First-principles data

Calculations on Ti₂Hf₂CN₃ (space group Cm, #8) ((001) plane strained biaxially by -0.8%) with PBE yield a DOS within ~0.2 eV of EF of 0.358 states/eV per atom, a strain energy of 2.481 meV per atom and an average in-plane stress (tensile positive) of -4.529 GPa.
With PBEsol, we obtain for GaZnMn₆C₂ (space group P4/mmm, #123) a DOS within ~0.2 eV of EF of 0.844 states/eV per atom, a spin polarization near EF of -41.83 % and a largest local spin magnetic moment μ_spin of 2.276 μB.
With PBE, we obtain for ordered In₀.₈Ga₀.₂P₀.₂As₀.₈ (space group I4mm, #107) ((001) plane strained biaxially by +1.5%) a DOS within ~0.2 eV of EF of 0.598 states/eV per atom, a strain energy of 4.299 meV per atom and an average in-plane stress (tensile positive) of 1.923 GPa.
With PBE, we obtain for Hf2ZrTiN4 (space group P2/m) (-1% biaxial strain in the (001) plane) a DOS within ~0.2 eV of EF of 0.371 states/eV per atom.
Calculations on NiCo₂Fe₃ (space group P4/mmm, #123) ((001) plane strained biaxially by -3%) with PBE yield a DOS within ~0.2 eV of EF of 1.070 states/eV per atom, a spin polarization near EF of -71.39 %, a largest local spin magnetic moment μ_spin of 2.770 μB, a strain energy of 5.635 meV per atom and an average in-plane stress (tensile positive) of -0.641 GPa.
Calculations on WCrN₂ (space group P6̄m2, #187) with PBE (remark: not the ground state) yield a DOS within ~0.2 eV of EF of 0.756 states/eV per atom, a mean Fermi speed of 2.403 10⁵ m/s, a spin polarization near EF of 56.73 % and a largest local spin magnetic moment μ_spin of 1.226 μB.
With WC, we obtain for Mg₆As₃Bi (space group R3̄m, #166) a DOS within ~0.2 eV of EF of 0.130 states/eV per atom.
Calculations on PbZnBiCl (space group P-6m2) (+2% biaxial strain in the (0001) plane) with LDA yield a DOS within ~0.2 eV of EF of 0.287 states/eV per atom.
With LDA (VWN), we obtain for digallium tritelluride (space group R3̄m, #166) a DOS within ~0.2 eV of EF of 0.366 states/eV per atom.
With MS2, we obtain for rock-salt mercuric telluride a DOS within ~0.2 eV of EF of 0.585 states/eV per atom and a mean Fermi speed of 7.918 10⁵ m/s.
Calculations on ReTa (space group Cmmm, #65) with r2SCAN yield a DOS within ~0.2 eV of EF of 0.453 states/eV per atom and a mean Fermi speed of 7.512 10⁵ m/s.
With PBEsol, we obtain for V₈CN (space group P4/mmm, #123) (at 6 GPa) a DOS within ~0.2 eV of EF of 1.245 states/eV per atom.
Calculations on TiNbSr₂O₆ (space group I4/m, #87) with r2SCAN+rVV10 yield a DOS within ~0.2 eV of EF of 0.211 states/eV per atom.
Calculations on CuI (space group Fm-3m) with LDA (remark: doubtful) yield a DOS within ~0.2 eV of EF of 0.228 states/eV per atom.
Calculations on Ba2CaSi6 (space group P-3m1) with LDA yield a DOS within ~0.2 eV of EF of 0.302 states/eV per atom.
Calculations on NbHfC₂ (space group P6̄m2, #187) with PBEsol yield a DOS within ~0.2 eV of EF of 0.444 states/eV per atom.
Calculations on Si5C3Ge2 (space group R3m) (+3.38% shear strain between [0001] and [1-100]) with PW91 yield a DOS within ~0.2 eV of EF of 0.224 states/eV per atom.
Calculations on InCuLi₂ (space group Fm3̄m, #225) with PBEsol+D3(BJ) yield a DOS within ~0.2 eV of EF of 0.279 states/eV per atom and a mean Fermi speed of 10.93 10⁵ m/s.
Calculations on ordered Ta₀.₂₅Nb₀.₇₅P (space group Pmm2, #25) ((010) plane strained biaxially by +1.2%) with r2SCAN (remark: doubtful: the k-mesh, or the interpolation on it, may be too coarse) yield a DOS within ~0.2 eV of EF of 0.117 states/eV per atom.
Calculations on niobium monocarbide (space group P6̄m2, #187) with PBE+rVV10L yield a DOS within ~0.2 eV of EF of 0.843 states/eV per atom and a mean Fermi speed of 3.600 10⁵ m/s.
Calculations on CuZr (space group Cmcm) (+3% biaxial strain in the (100) plane) with PBEsol yield a DOS within ~0.2 eV of EF of 1.040 states/eV per atom, a mean Fermi speed of 2.347 10⁵ m/s, a strain energy of 16.66 meV per atom and an average in-plane stress (tensile positive) of 4.869 GPa.
Calculations on Ga₆AgIr (space group P6̄m2, #187) (at 2 GPa) with PBEsol yield a DOS within ~0.2 eV of EF of 0.391 states/eV per atom.
With PBEsol, we obtain for ordered Zr₀.₂₅Ti₀.₇₅Si (space group Pm, #6) ((001) plane strained biaxially by +1.5%) a DOS within ~0.2 eV of EF of 0.307 states/eV per atom, a strain energy of 5.761 meV per atom and an average in-plane stress (tensile positive) of 4.135 GPa.
With MS2, we obtain for Ta₃CN₂ (space group Amm2, #38) (remark: doubtful: the average over energy may be far from the value at the Fermi level itself, and can even change the other way) a DOS within ~0.2 eV of EF of 0.218 states/eV per atom.
Calculations on ordered W₀.₅Mo₀.₅N (space group P3m1, #156) with PBE yield a DOS within ~0.2 eV of EF of 0.336 states/eV per atom.
Calculations on Al₂CuLi (space group Fm3̄m, #225) with r2SCAN yield a DOS within ~0.2 eV of EF of 0.202 states/eV per atom and a mean Fermi speed of 9.108 10⁵ m/s.
With r2SCAN, we obtain for Pd₅Ca (space group P6/mmm, #191) ((0001) plane strained biaxially by -0.8%) a DOS within ~0.2 eV of EF of 0.831 states/eV per atom, a strain energy of 1.568 meV per atom and an average in-plane stress (tensile positive) of -1.764 GPa.
With PBE, we obtain for mercury(II) arsenide (space group Pn3̄m, #224) a DOS within ~0.2 eV of EF of 0.373 states/eV per atom.
Calculations on Pb₂SiC (space group Cm, #8) with r2SCAN yield a DOS within ~0.2 eV of EF of 0.340 states/eV per atom.
Calculations on PtSnTe₄ (space group P2/m, #10) with PBE+D3(BJ) yield a DOS within ~0.2 eV of EF of 0.374 states/eV per atom.
With PBE, we obtain for Cu₅Ni₃ (space group P2/m, #10) ((010) plane strained biaxially by -1.5%) (remark: doubtful) a DOS within ~0.2 eV of EF of 0.838 states/eV per atom.
With PBEsol, we obtain for fluorite-type lanthanum dihydride (uniaxial strain ε = +0.75% along [001]) a DOS within ~0.2 eV of EF of 0.319 states/eV per atom, a mean Fermi speed of 5.058 10⁵ m/s, a strain energy of 0.136 meV per atom and a uniaxial stress σ (positive in tension) of 0.403 GPa.